formula, space group, case, method, remark, result
Cs2GeTe3O12, R-3m, (21-31) surface, DFT (r2SCAN), may be polar, surface energy 1.1 J/m2
Cu3MgFe2O8, R-3m, -, r2SCAN+U, -, computed band gap 0.0 eV
brookite titania, -, interstitial phosphorus, a hydrogen-like model (on r2SCAN's band mass), a hydrogen-like estimate, "defect's donor level, below the conduction-band bottom 0.01 eV"
Ca7Sc16VSe32, C2/m, -, HSEsol, -, formation energy -2.0 eV/atom
Ag3SnTe3, P21/c, -, DFT (r2SCAN), -, volume 32 Å³/atom
hexagonal zinc(II) selenide, -, nitrogen atom occupying a selenium lattice site, a hydrogen-like model (on r2SCAN's band mass), a hydrogen-like estimate, "defect's acceptor level, above the valence-band top 0.11 eV; defect's deepest level, from the nearer band edge 0.11 eV"
La4CoGa, C2/c, -, r2SCAN+rVV10, -, density 6.71 g/cm³; energy above competing phases 59 meV/atom; cohesive energy 4.37 eV/atom; states at Fermi level 0.85 per eV per atom
YPdSn, P-62m, -, DFT (r2SCAN), -, volume 22 Å³/atom
ScHf6N, C2/c, neutral scandium monovacancy, DFT (PBEsol), -, change of the net moment by a vacancy 0.00 μB
Ti5AlPb2, I4/mcm, -, DFT (r2SCAN), the magnetic order is undecided, largest atomic moment 0.66 μB; magnetisation 0.00 T; size of the spin polarisation at Fermi level 0.00 %; lead of parallel spins over the best other order -4 meV per magnetic atom
Ba2CdGe2O7, P-421m, "(001) surface, atoms: as cut", r2SCAN+rVV10, -, semilocal ionisation energy 1.92 eV; semilocal electron affinity -1.54 eV
LaPd3Sb2, C2/m, (11-3) surface, RPBE, -, adsorption energy of whole O2 in RPBE -1.91 eV
CeCu2Si, Cmcm, (131) surface, DFT (r2SCAN), -, adsorption energy of whole H2 in r2SCAN -0.16 eV
Ti3CuO, Cmcm, (130) surface, DFT (r2SCAN), -, surface energy 1.9 J/m2
Zn16Ga8PO16N7, Pm, -, B3LYP, -, computed band gap 2.4 eV
Mn24Al5, I-43m, (110) surface, DFT (r2SCAN), -, adsorption energy of O by r2SCAN -1.74 eV; adsorption energy of C by r2SCAN 1.01 eV; adsorption energy of C less that of O by r2SCAN 2.75 eV
Zn2CoTeO6, R3, -, r2SCAN+U, -, density 6.37 g/cm³; energy above competing phases 40 meV/atom
zinc tin antimonide (ZnSnSb2), I-42d, -, HSEsol, -, volume 31 Å³/atom
TiVIr2, Cmcm, (131) surface, DFT (r2SCAN), -, surface energy 2.9 J/m2
CaZn15O16, Cm, -, B3LYP, -, density 5.28 g/cm³; energy above competing phases 13 meV/atom
Sr3Ca4PbCo4(PO4)8, P1, -, r2SCAN+U, -, formation energy -2.7 eV/atom
PuIn7, Fm-3m, (111) surface, DFT (r2SCAN), "on the PuIn3 side of (111), C next to Pu, H to In and Pu", barrier to splitting adsorbed CH4 in r2SCAN 1.47 eV; barrier to splitting gaseous CH4 in r2SCAN 1.194 eV; energy of CH4's fragments side by side in r2SCAN 0.68 eV; transition-state energy for splitting CH4 in r2SCAN 1.19 eV
zincblende magnesium telluride, -, interstitial oxygen, "r2SCAN+rVV10, against HSE06's band edges", -, "defect's donor level, below the conduction-band bottom 3.03 eV; defect's acceptor level, above the valence-band top 1.10 eV; defect's deepest level, from the nearer band edge 1.28 eV"
Mo3Rh4, Immm, -, DFT (r2SCAN), -, shear modulus 140 GPa; Young's modulus 362 GPa